Within r2SCAN with HSE06 band edges, the platinum interstitial in ZnO (atoms exchanged with reservoirs of the pure elements) (remark: a lower state may be missing; not checked against measurements) is found to have a defect formation energy at mid-gap of 4.03 eV and a defect charge state q (EF at midgap) of 1 e.

A substitutional indium impurity at the aluminum site in Al4Sb3As (space group P-43m, #215) (ordered compound, μi set to the pure elements) was studied in rev-vdW-DF2 with HSE06 band edges (remark: not checked against measurements), where its defect formation energy at mid-gap equals 0.46 eV and its defect charge state q (EF at midgap) equals 0.00 e.

Cd on Zn's site in MgZn7Se8 (space group F-43m) (an ordered alloy, on the 4b site with 4 Se neighbours at a mean 2.47 Å, with the pure elements as reservoirs) was studied in r2SCAN with HSE06 band edges (remark: not checked against measurements), where its defect formation energy at mid-gap equals 0.24 eV and its defect charge state q (EF at midgap) equals 0.00 e.

Se on N's site in YAl3N4 (space group Cm) (an ordered alloy, on the 2a site with 4 Al neighbours at a mean 2.02 Å, with the pure elements as reservoirs) was studied in hybrid DFT (HSE06) (remark: not checked against measurements), where its defect formation energy at mid-gap equals -0.78 eV, its defect charge state q (EF at midgap) equals 1 e and its formation energy in the +1 charge state with the Fermi level at the valence band maximum equals -2.65 eV.

A substitutional tin impurity at the aluminum site in normal spinel MgAl2O4 (atoms exchanged with reservoirs of the pure elements) was studied in rev-vdW-DF2 with HSE06 band edges (remark: not checked against measurements), where its defect formation energy at mid-gap equals 5.07 eV and its defect charge state q (EF at midgap) equals 1 e.

Within rev-vdW-DF2 with HSE06 band edges, a substitutional germanium impurity at the gallium site in GaAl3P4 (space group P-43m, #215) (ordered compound, μi set to the pure elements) (remark: not checked against measurements) is found to have a defect formation energy at mid-gap of 0.90 eV and a defect charge state q (EF at midgap) of 1 e.

Within rev-vdW-DF2 with HSE06 band edges, Re on Nb's site in ferroelectric LiNbO3 (space group R3c) (with the pure elements as reservoirs) (remark: not checked against measurements) is found to have a defect formation energy at mid-gap of 3.42 eV and a defect charge state q (EF at midgap) of 2 e.

Within r2SCAN+rVV10 with HSE06 band edges, a substitutional cadmium impurity at the antimony site in rhombohedral Sb2Te3 (atoms exchanged with reservoirs of the pure elements) (remark: an unsure finite-size correction; not checked against measurements) is found to have a defect formation energy at mid-gap of -0.76 eV and a defect charge state q (EF at midgap) of -1 e.

Within r2SCAN+rVV10 with HSE06 band edges, a substitutional tellurium impurity at the selenium site in gamma-InSe (at the 3a Wyckoff position, CN = 3 (In), d_avg = 2.65 Å, Δμi = 0 for all exchanged species, referenced to the pure elements) (remark: not checked against measurements) is found to have a defect formation energy at mid-gap of 0.52 eV and a defect charge state q (EF at midgap) of 0.00 e.

Within rev-vdW-DF2 with HSE06 band edges, K on Zn's site in MgZnSe2 (space group P-4m2) (an ordered alloy, with the pure elements as reservoirs) (remark: not converged with the cell's size; not checked against measurements) is found to have a defect formation energy at mid-gap of 1.02 eV and a defect charge state q (EF at midgap) of -1 e.

A substitutional chromium impurity at the indium site in InAl3P4 (space group P-43m, #215) (ordered compound, μi set to the pure elements) was studied in rev-vdW-DF2 with HSE06 band edges (remark: not checked against measurements), where its defect formation energy at mid-gap equals 1.29 eV and its defect charge state q (EF at midgap) equals 0.00 e.

Within r2SCAN with HSE06 band edges, Sr on W's site in WO3 (space group P21/c) (with the pure elements as reservoirs) (remark: not converged with the cell's size; not checked against measurements) is found to have a defect formation energy at mid-gap of 6.32 eV and a defect charge state q (EF at midgap) of 0.00 e.

The palladium interstitial in cubic Sc2O3 (atoms exchanged with reservoirs of the pure elements) was studied in hybrid DFT (HSE06) (remark: a lower state may be missing; a hybrid suits this metal reservoir poorly; not checked against measurements), where its defect formation energy at mid-gap equals 4.39 eV, its defect charge state q (EF at midgap) equals 1 e, its formation energy in the +4 charge state with the Fermi level at the valence band maximum equals -3.12 eV, its formation energy in the +3 charge state with the Fermi level at the valence band maximum equals -2.04 eV, its formation energy in the +2 charge state with the Fermi level at the valence band maximum equals -0.75 eV and its formation energy in the +1 charge state with the Fermi level at the valence band maximum equals 1.53 eV.

Within hybrid DFT (HSE06), a substitutional chlorine impurity at the sulfur site in Ge4Se3S (space group P-1, #2) (ordered compound, μi set to the pure elements) (remark: not checked against measurements) is found to have a defect formation energy at mid-gap of 0.12 eV.

A substitutional iodine impurity at the selenium site in cristobalite-like GeSe2 (space group I-42d, #122) (atoms exchanged with reservoirs of the pure elements) was studied in rev-vdW-DF2 with HSE06 band edges (remark: not checked against measurements), where its defect formation energy at mid-gap equals 0.79 eV and its defect charge state q (EF at midgap) equals 1 e.

A substitutional rhodium impurity at the magnesium site in Mg3CdTe4 (space group P-43m, #215) (ordered compound, μi set to the pure elements) was studied in rev-vdW-DF2 with HSE06 band edges (remark: not checked against measurements), where its defect formation energy at mid-gap equals 3.39 eV and its defect charge state q (EF at midgap) equals 0.00 e.

Within hybrid DFT (HSE06), interstitial Mn in InAl7N8 (space group Cm) (an ordered alloy, with the pure elements as reservoirs) (remark: a lower state may be missing; a hybrid suits this metal reservoir poorly; not checked against measurements) is found to have a defect formation energy at mid-gap of 3.41 eV, a defect charge state q (EF at midgap) of 2 e, a formation energy in the +3 charge state with the Fermi level at the valence band maximum of -1.45 eV, a formation energy in the +2 charge state with the Fermi level at the valence band maximum of -1.13 eV and a formation energy in the 0 charge state with the Fermi level at the valence band maximum of 5.90 eV.

Pt on Mo's site in 2H-MoSe2 (space group P63/mmc) (with the pure elements as reservoirs) was studied in r2SCAN+rVV10 with HSE06 band edges (remark: not checked against measurements), where its defect formation energy at mid-gap equals 3.96 eV and its defect charge state q (EF at midgap) equals -1 e.

Within rev-vdW-DF2 with HSE06 band edges, a substitutional scandium impurity at the lead site in Pb2ZrTiO6 (space group R3m, #160) (at the 3a Wyckoff position, CN = 9 (O), d_avg = 2.77 Å, Δμi = 0 for all exchanged species, referenced to the pure elements) (remark: not checked against measurements) is found to have a defect formation energy at mid-gap of -4.34 eV and a defect charge state q (EF at midgap) of 1 e.

Within hybrid DFT (HSE06), a substitutional vanadium impurity at the boron site in BN (space group F-43m, #216) (atoms exchanged with reservoirs of the pure elements) (remark: a hybrid suits this metal reservoir poorly; not checked against measurements) is found to have a defect formation energy at mid-gap of 5.09 eV, a defect charge state q (EF at midgap) of 0.00 e, a formation energy in the +2 charge state with the Fermi level at the valence band maximum of 2.92 eV, a formation energy in the +1 charge state with the Fermi level at the valence band maximum of 3.17 eV, a formation energy in the 0 charge state with the Fermi level at the valence band maximum of 5.09 eV and a formation energy in the -1 charge state with the Fermi level at the valence band maximum of 10.54 eV.

Within rev-vdW-DF2 with HSE06 band edges, a substitutional bismuth impurity at the phosphorus site in zincblende BP (space group F-43m, #216) (atoms exchanged with reservoirs of the pure elements) (remark: not converged with the cell's size; not checked against measurements) is found to have a defect formation energy at mid-gap of 4.10 eV and a defect charge state q (EF at midgap) of 0.00 e.

Within hybrid DFT (HSE06), a substitutional lead impurity at the niobium site in B-Nb2O5 (space group C2/c, #15) (atoms exchanged with reservoirs of the pure elements) (remark: a hybrid suits this metal reservoir poorly; not checked against measurements) is found to have a defect formation energy at mid-gap of 8.10 eV, a defect charge state q (EF at midgap) of -1 e, a formation energy in the +1 charge state with the Fermi level at the valence band maximum of 7.72 eV, a formation energy in the -1 charge state with the Fermi level at the valence band maximum of 10.13 eV and a formation energy in the -3 charge state with the Fermi level at the valence band maximum of 16.58 eV.

Within rev-vdW-DF2 with HSE06 band edges, the tungsten interstitial in rhombohedral Bi2Te3 (atoms exchanged with reservoirs of the pure elements) (remark: a lower state may be missing; not checked against measurements) is found to have a defect formation energy at mid-gap of 2.96 eV and a defect charge state q (EF at midgap) of 3 e.

Within r2SCAN+rVV10 with HSE06 band edges, As on Te's site in zinc-blende CdTe (space group F-43m) (with the pure elements as reservoirs) (remark: not checked against measurements) is found to have a defect formation energy at mid-gap of 1.26 eV and a defect charge state q (EF at midgap) of -1 e.